First-principles data

DFT (PBEsol) predicts that SiPtO4 [P2/m] has an incompressibility of 271 GPa.
HSE06 hybrid DFT gives NbCu2 [P6/mmm] an incompressibility of 170 GPa.
GAM gives lithium phosphate (Li3PO4) [I-42m] an incompressibility of 70 GPa.
PET-OMAD-S (machine-learned potential) gives Y2RhGa3 [Cm] an incompressibility of 89 GPa.
PET-MAD-S 1.6+D3(BJ) (machine-learned potential) gives NaYPoTe [R-3m] an incompressibility of 32 GPa.
HSE06 hybrid DFT predicts that CaAgGaAl2 [I4mm] has an incompressibility of 69 GPa.
DFT (PBEsol) gives In4Al3P4Bi3 [R3m] an incompressibility of 53 GPa.
DFT (PBEsol) predicts that KGe2H3O5 [P1] has an incompressibility of 39 GPa.
PET-OMat-S (machine-learned potential) predicts that Au2GeSSe2 [Cmc21] (remark: doubtful: it relaxed to a cell whose proportions differ from the given one's by over 8%) has an incompressibility of 6 GPa.
DFT (PBEsol) gives LiVN2 [I-42d] an incompressibility of 89 GPa.
DFT (PBEsol) predicts that Mg2CdNi3Zn2 [Immm] has an incompressibility of 110 GPa.
SevenNet-l3i5 (machine-learned potential) gives barium gallate (BaGa2O4) [I41/a] an incompressibility of 93 GPa.
DFT (PBEsol) predicts that BaMoSbO6 [P312] has an incompressibility of 85 GPa.
HSE06 hybrid DFT predicts that TiCoSi [P4/nmm] has an incompressibility of 192 GPa.
MACE-MPA-0 (machine-learned potential) predicts that platinum digermanide (PtGe2) [Fm-3m] has an incompressibility of 119 GPa.
DFT (PBEsol) predicts that MnPd2Pb [Fm-3m] has an incompressibility of 131 GPa.